Simulation summary

Rh (Fm3̄m), H atoms dispersed at random in the lattice interstices, concentration of 5.8 per 100 host sites by LDA on PBEsol geometries -> density of states at the Fermi level 1.2 states/(eV atom)
a-In-Ga-Zn-O (In:Ga:Zn = 3:1:1) containing an F_i defect, site of a threefold-coordinated fluoride anion at charge -1, F bound to In at 2.20 and 2.23 Å and Zn at 2.25 Å, EF at the bottom of the conduction band, ½F₂ reference by r²SCAN (remark: a learned potential made the glass; not checked against measurements; one site in one model) -> formation energy in charge state -1 -2.72 eV
pseudomorphic Al on Au(110) by rev-vdW-DF2 (remark: the same calculation in r2SCAN+rVV10 missed its lab check on wetting) -> formation energy per atom of monolayer 3 relative to the unstrained bulk metal -0.17 eV, energy to add 2 monolayers together from the unstrained bulk metal, per cell with one atom in each -0.67 eV
HfCl₃ + I⁻ channel of DEA to gaseous HfCl₃I by B2GP-PLYP-D3(BJ)//ωB97X-D3(BJ) (remark: not checked against measurements) -> minimum energy thermochemically required for the reaction at 0 K 0.92 eV
a-SiO₂ with F at an areal density of 4.1 × 10¹⁴ cm⁻², etch step (*O)SiF3 + CF4(g) → *OCF3 + SiF4(g) (CF4 breaking the last Si-O back bond; once the site has reacted with 1 HF), Si site with initial Si-F bond lengths of 1.56, 1.57 and 1.57 Å and Si-O of 1.61 Å, cleavage of the 1.61 Å bond, 1.45 nm² surface cell by transition-state theory on rev-vdW-DF2//r²SCAN+rVV10 (remark: r2SCAN+rVV10 missed its lab check on barriers; one patch of a glass that a learned potential made; one site of one small amorphous model; the surface is metastable, as it has a lower form) -> log10 of the forward rate per vacant site (s⁻¹) from the gas at a reactant partial pressure of 1 Torr and 25 °C -47.7, log10 of the forward rate per vacant site (s⁻¹) from the gas at a reactant partial pressure of 1 Torr and 250 °C -26.6, log10 of the forward rate per vacant site (s⁻¹) from the gas at a reactant partial pressure of 1 Torr and 600 °C -15.2, common logarithm of the rate coefficient in s⁻¹ for crossing the barrier from the adsorbed state at 25 °C -38.9
gas-phase reaction HfCp2Br2 → HfCp2Br + Br by PBE0-D3(BJ) (remark: not checked against measurements) -> ΔH_diss(298 K) of the bond 377.3 kJ/mol, entropy change of the reaction at 298 K and 1 bar 145 J/(mol K)
Al(Me-amd)(C₂H₅)₂ adsorbed on Al/Co-terminated CoAl(110), Me-amd: N,N'-dimethylacetamidinate by rev-vdW-DF2 (remark: this method missed its lab check) -> adsorption energy E_ads (negative = bound) -1.93 eV, formation energy (reference phases: Al(s), CH₄(g), NH₃(g), H₂(g)) 4.21 eV
surface reaction Ru(CH₃)Cl(CO)₃(ads) + H(ads) → RuCl(CO)₃(ads) + CH₄(ads) on Ru(0001) by rev-vdW-DF2 (remark: a much lower path may exist) -> r(Ru···C) of the scissile bond in the transition structure 2.31 Å, forming C-H bond distance at the TS 1.56 Å, absolute value of the transition-state imaginary frequency, frozen slab 848 cm^-1, q_Bader(ads) at the TS -0.92 e, ZPE(TS) − ZPE(reactant state) 0.01 eV